Computed values

a collision-limit estimate on ωB97M(2)//PBE0-D3(BJ) run on gas-phase reaction AsEt → As + Et (remark: not checked against measurements) finished: common logarithm of an upper bound on the high-pressure-limit rate constant in s⁻¹ at 200 °C = -8.0, common logarithm of an upper bound on the high-pressure-limit rate constant in s⁻¹ at 300 °C = -3.7, common logarithm of an upper bound on the high-pressure-limit rate constant in s⁻¹ at 400 °C = -0.7
a collision-limit estimate on ωB97M-V//PBE0-D3(BJ) run on gas-phase reaction Hf(iPr)(OMe)3 → Hf(OMe)3 + iPr (remark: not checked against measurements) finished: common logarithm of an upper bound on the high-pressure-limit rate constant in s⁻¹ at 200 °C = -10.0, common logarithm of an upper bound on the high-pressure-limit rate constant in s⁻¹ at 300 °C = -4.6, common logarithm of an upper bound on the high-pressure-limit rate constant in s⁻¹ at 400 °C = -0.7
a collision-limit estimate on r2SCAN-D4//PBE0-D3(BJ) run on the gas-phase reaction Ga(acac) → Ga + acac, acac: acetylacetonato (remark: not checked against measurements) finished: common logarithm of an upper bound on the high-pressure-limit rate constant in s⁻¹ at 200 °C = -28.8, common logarithm of an upper bound on the high-pressure-limit rate constant in s⁻¹ at 300 °C = -20.8, common logarithm of an upper bound on the high-pressure-limit rate constant in s⁻¹ at 400 °C = -15.1
a collision-limit estimate on CCSD(T)//PBE0-D3(BJ) run on the gas-phase reaction SiPh(NMe2)3 → Si(NMe2)3 + Ph (remark: not checked against measurements) finished: common logarithm of an upper bound on the high-pressure-limit rate constant in s⁻¹ at 200 °C = -27.2, common logarithm of an upper bound on the high-pressure-limit rate constant in s⁻¹ at 300 °C = -18.8, common logarithm of an upper bound on the high-pressure-limit rate constant in s⁻¹ at 400 °C = -13.0
a collision-limit estimate on ωB97M-V//PBE0-D3(BJ) run on gas-phase reaction GeH3(NEtMe) → GeH3 + NEtMe (remark: not checked against measurements) finished: common logarithm of an upper bound on the high-pressure-limit rate constant in s⁻¹ at 200 °C = -13.0, common logarithm of an upper bound on the high-pressure-limit rate constant in s⁻¹ at 300 °C = -7.5, common logarithm of an upper bound on the high-pressure-limit rate constant in s⁻¹ at 400 °C = -3.7
a collision-limit estimate on PBE0-D3(BJ) run on gas-phase reaction Ni(CO)3(PMe3) → Ni(CO)2(PMe3) + CO (remark: not checked against measurements) finished: common logarithm of an upper bound on the high-pressure-limit rate constant in s⁻¹ at 200 °C = 4.6, common logarithm of an upper bound on the high-pressure-limit rate constant in s⁻¹ at 300 °C = 7.1, common logarithm of an upper bound on the high-pressure-limit rate constant in s⁻¹ at 400 °C = 8.8
a collision-limit estimate on PBE0-D3(BJ) run on gas-phase reaction AsMe2Cl → AsMe2 + Cl (remark: not checked against measurements) finished: common logarithm of an upper bound on the high-pressure-limit rate constant in s⁻¹ at 200 °C = -20.5, common logarithm of an upper bound on the high-pressure-limit rate constant in s⁻¹ at 300 °C = -14.0, common logarithm of an upper bound on the high-pressure-limit rate constant in s⁻¹ at 400 °C = -9.5
a collision-limit estimate on ωB97M-V//PBE0-D3(BJ) run on gas-phase reaction TiCl3(NHMe) → TiCl3 + NHMe (remark: not checked against measurements; unsure, as CCSD(T) disagrees) finished: common logarithm of an upper bound on the high-pressure-limit rate constant in s⁻¹ at 200 °C = -13.9, common logarithm of an upper bound on the high-pressure-limit rate constant in s⁻¹ at 300 °C = -8.2, common logarithm of an upper bound on the high-pressure-limit rate constant in s⁻¹ at 400 °C = -4.3
a collision-limit estimate on ωB97M-V//PBE0-D3(BJ) run on the gas-phase reaction RuCpEt(CO)2 → RuEt(CO)2 + Cp (remark: not checked against measurements; unsure, as CCSD(T) disagrees) finished: common logarithm of an upper bound on the high-pressure-limit rate constant in s⁻¹ at 200 °C = -20.1, common logarithm of an upper bound on the high-pressure-limit rate constant in s⁻¹ at 300 °C = -13.0, common logarithm of an upper bound on the high-pressure-limit rate constant in s⁻¹ at 400 °C = -8.0
a collision-limit estimate on CCSD(T)//PBE0-D3(BJ) run on gas-phase reaction HfCp2F2 → HfCp2F + F (remark: not checked against measurements) finished: common logarithm of an upper bound on the high-pressure-limit rate constant in s⁻¹ at 200 °C = -49.9, common logarithm of an upper bound on the high-pressure-limit rate constant in s⁻¹ at 300 °C = -38.2, common logarithm of an upper bound on the high-pressure-limit rate constant in s⁻¹ at 400 °C = -29.9
a collision-limit estimate on PBE0-D3(BJ) run on gas-phase reaction ZnCp2 → ZnCp + Cp (remark: not checked against measurements) finished: common logarithm of an upper bound on the high-pressure-limit rate constant in s⁻¹ at 200 °C = -8.0, common logarithm of an upper bound on the high-pressure-limit rate constant in s⁻¹ at 300 °C = -3.3, common logarithm of an upper bound on the high-pressure-limit rate constant in s⁻¹ at 400 °C = 0.0
a collision-limit estimate on r2SCAN-D4//PBE0-D3(BJ) run on gas-phase reaction TiCp2(OEt)2 → TiCp2(OEt) + OEt (remark: not checked against measurements) finished: common logarithm of an upper bound on the high-pressure-limit rate constant in s⁻¹ at 200 °C = -10.5, common logarithm of an upper bound on the high-pressure-limit rate constant in s⁻¹ at 300 °C = -5.0, common logarithm of an upper bound on the high-pressure-limit rate constant in s⁻¹ at 400 °C = -1.1
a collision-limit estimate on PBE0-D3(BJ) run on the gas-phase reaction Mo(PF3)4 → Mo(PF3)3 + PF3 (remark: not checked against measurements) finished: common logarithm of an upper bound on the high-pressure-limit rate constant in s⁻¹ at 200 °C = 1.8, common logarithm of an upper bound on the high-pressure-limit rate constant in s⁻¹ at 300 °C = 4.8, common logarithm of an upper bound on the high-pressure-limit rate constant in s⁻¹ at 400 °C = 6.8
a collision-limit estimate on r2SCAN-D4//PBE0-D3(BJ) run on gas-phase reaction Cu(iPr-amd)2 → Cu(iPr-amd) + iPr-amd, iPr-amd: N,N'-diisopropylacetamidinato (remark: not checked against measurements) finished: common logarithm of an upper bound on the high-pressure-limit rate constant in s⁻¹ at 200 °C = -10.2, common logarithm of an upper bound on the high-pressure-limit rate constant in s⁻¹ at 300 °C = -4.7, common logarithm of an upper bound on the high-pressure-limit rate constant in s⁻¹ at 400 °C = -0.8
a collision-limit estimate on r2SCAN-D4//PBE0-D3(BJ) run on the gas-phase reaction AuCl(OH2) → AuCl + H2O (remark: not checked against measurements) finished: common logarithm of an upper bound on the high-pressure-limit rate constant in s⁻¹ at 200 °C = 3.3, common logarithm of an upper bound on the high-pressure-limit rate constant in s⁻¹ at 300 °C = 5.6, common logarithm of an upper bound on the high-pressure-limit rate constant in s⁻¹ at 400 °C = 7.2
a collision-limit estimate on ωB97M(2)//PBE0-D3(BJ) run on the gas-phase reaction Pd(PMe3)2 → Pd(PMe3) + PMe3 (remark: not checked against measurements) finished: common logarithm of an upper bound on the high-pressure-limit rate constant in s⁻¹ at 200 °C = -0.6, common logarithm of an upper bound on the high-pressure-limit rate constant in s⁻¹ at 300 °C = 2.6, common logarithm of an upper bound on the high-pressure-limit rate constant in s⁻¹ at 400 °C = 4.9
a collision-limit estimate on CCSD(T)//PBE0-D3(BJ) run on gas-phase reaction Hf(MeCp)Et3 → Hf(MeCp)Et2 + Et (remark: not checked against measurements) finished: common logarithm of an upper bound on the high-pressure-limit rate constant in s⁻¹ at 200 °C = -13.9, common logarithm of an upper bound on the high-pressure-limit rate constant in s⁻¹ at 300 °C = -8.0, common logarithm of an upper bound on the high-pressure-limit rate constant in s⁻¹ at 400 °C = -3.8
a collision-limit estimate on CCSD(T)//PBE0-D3(BJ) run on gas-phase reaction Zr(allyl)Cl3 → ZrCl3 + allyl (remark: not checked against measurements; the program warned about an electronic state) finished: common logarithm of an upper bound on the high-pressure-limit rate constant in s⁻¹ at 200 °C = -10.8, common logarithm of an upper bound on the high-pressure-limit rate constant in s⁻¹ at 300 °C = -5.7, common logarithm of an upper bound on the high-pressure-limit rate constant in s⁻¹ at 400 °C = -2.1
a collision-limit estimate on ωB97M-V//PBE0-D3(BJ) run on gas-phase reaction TaF4(hmds) → TaF4 + hmds, hmds: bis(trimethylsilyl)amido (remark: not checked against measurements) finished: common logarithm of an upper bound on the high-pressure-limit rate constant in s⁻¹ at 200 °C = -26.8, common logarithm of an upper bound on the high-pressure-limit rate constant in s⁻¹ at 300 °C = -18.4, common logarithm of an upper bound on the high-pressure-limit rate constant in s⁻¹ at 400 °C = -12.5
a collision-limit estimate on r2SCAN-D4//PBE0-D3(BJ) run on gas-phase reaction HfCl3(Me-amd) → HfCl3 + Me-amd, Me-amd: N,N'-dimethylacetamidinato (remark: not checked against measurements) finished: common logarithm of an upper bound on the high-pressure-limit rate constant in s⁻¹ at 200 °C = -32.7, common logarithm of an upper bound on the high-pressure-limit rate constant in s⁻¹ at 300 °C = -23.7, common logarithm of an upper bound on the high-pressure-limit rate constant in s⁻¹ at 400 °C = -17.4
a collision-limit estimate on PBE0-D3(BJ) run on gas-phase reaction Ta(NMe2)5 → Ta(NMe2)4 + NMe2 (remark: not checked against measurements) finished: common logarithm of an upper bound on the high-pressure-limit rate constant in s⁻¹ at 200 °C = -7.9, common logarithm of an upper bound on the high-pressure-limit rate constant in s⁻¹ at 300 °C = -3.0, common logarithm of an upper bound on the high-pressure-limit rate constant in s⁻¹ at 400 °C = 0.5
a collision-limit estimate on ωB97M(2)//PBE0-D3(BJ) run on gas-phase reaction AlCl2(acac) → AlCl(acac) + Cl, acac: acetylacetonato (remark: not checked against measurements) finished: common logarithm of an upper bound on the high-pressure-limit rate constant in s⁻¹ at 200 °C = -40.5, common logarithm of an upper bound on the high-pressure-limit rate constant in s⁻¹ at 300 °C = -30.4, common logarithm of an upper bound on the high-pressure-limit rate constant in s⁻¹ at 400 °C = -23.3
a collision-limit estimate on PBE0-D3(BJ) run on gas-phase reaction PdMe2(PMe3)2 → PdMe(PMe3)2 + Me (remark: not checked against measurements) finished: common logarithm of an upper bound on the high-pressure-limit rate constant in s⁻¹ at 200 °C = -5.1, common logarithm of an upper bound on the high-pressure-limit rate constant in s⁻¹ at 300 °C = -0.9, common logarithm of an upper bound on the high-pressure-limit rate constant in s⁻¹ at 400 °C = 2.1
a collision-limit estimate on ωB97M(2)//PBE0-D3(BJ) run on gas-phase reaction ReCp(CO)2(PF3) → ReCp(CO)(PF3) + CO (remark: not checked against measurements) finished: common logarithm of an upper bound on the high-pressure-limit rate constant in s⁻¹ at 200 °C = -14.6, common logarithm of an upper bound on the high-pressure-limit rate constant in s⁻¹ at 300 °C = -8.9, common logarithm of an upper bound on the high-pressure-limit rate constant in s⁻¹ at 400 °C = -4.9